KNa4I5 in I4/mmm by HSEsol → computed minimum direct energy gap 4.441 eV
FrLuS2, (11-20)-cut slab, about 8 Å thick (on the ordered crystal's own axes), with Rb for the outermost Fr by HISS → computed minimum direct energy gap 3.593 eV
RbAlO2 in I-42d, (110) surface, 11.9 Å film by HSE06 → computed minimum direct energy gap 4.359 eV
IrSbTe in P213 by N12-SX → computed minimum direct energy gap 1.704 eV
SrCa5O6(0 1 0) surface in C2/m, 5.1 Å film by r2SCAN → computed minimum direct energy gap 1.720 eV
Mo2SeTe3 in C2/m by HSE12 → computed minimum direct energy gap 1.568 eV
Mg2STe(1 1 0) surface in I-42d, 8.6 Å film by TPSS → computed minimum direct energy gap 2.934 eV
SrTeF6(0 1 0) surface in C2/m, 9.5 Å film by PBEsol → computed minimum direct energy gap 3.077 eV
CdS (cadmium sulphide) in R3m, (11-20) slab, 4.1 Å film by PBEsol → computed minimum direct energy gap 2.208 eV; vs observed: bulk CdS (P63mc): band gap = 2.4 eV (bulk)
Cs2Tl3Cl5 in C2/m by HISS → computed minimum direct energy gap 4.236 eV
ThOHCl in R-3m, 2D sheet, 3 layers by HSE06+D3(BJ) → computed minimum direct energy gap 5.524 eV, directionally averaged hole effective mass (harmonic mean) 3.026 m_0
Cs3F2Cl in P-3m1 by r2SCAN → computed minimum direct energy gap 5.575 eV
Pb3TeO4I2 in Amm2, (010) surface, 8.6 Å film by r2SCAN → computed minimum direct energy gap 1.413 eV
Zr2TiSn2Se10 in C2/m, 2D sheet, 1 layer by r2SCAN+D3(BJ) → computed minimum direct energy gap 0.597 eV
La2Si2O7 (lanthanum disilicate) in C2/m by HSE06 → computed minimum direct energy gap 6.335 eV
KIn2ClBr2(1 1 0) surface in I4/mmm, 9.6 Å film by HSE06 → computed minimum direct energy gap 2.629 eV